[r2SCAN shifted to the HSE06 gap + SOC] AcIClF [R3m]: refractive index at long wavelengths = 1.90, electronic permittivity = 3.61, refractive index at 589 nm = 1.94, birefringence at long wavelengths = 0.016, birefringence at 589 nm = 0.017, Abbe number = 30
[r2SCAN shifted to the HSE06 gap] Ac2AgSbO6 [C2/m]: refractive index at long wavelengths = 2.03, electronic permittivity = 4.12, refractive index at 589 nm = 2.07, birefringence at long wavelengths = 0.037, birefringence at 589 nm = 0.040, Abbe number = 32
[r2SCAN+rVV10 shifted to the HSE06 gap] C2H8I2N4S2 [C2/c]: refractive index at long wavelengths = 2.05, electronic permittivity = 4.20, refractive index at 589 nm = 2.17, birefringence at long wavelengths = 0.521, birefringence at 589 nm = 0.648, Abbe number = 11
[r2SCAN shifted to the HSE06 gap] Bi4Nb2O11 [P-1]: refractive index at long wavelengths = 2.36, electronic permittivity = 5.56, refractive index at 589 nm = 2.46, birefringence at long wavelengths = 0.051, birefringence at 589 nm = 0.057, Abbe number = 19